Computed values

BaVN3 in Cmcm, at 4 GPa / DFT-PBEsol / theoretical VBM–CBM gap 0.00 eV
SrCaSc2P2O2 in Pm / PBEsol0+SOC / V/N 22.0 Å^3/atom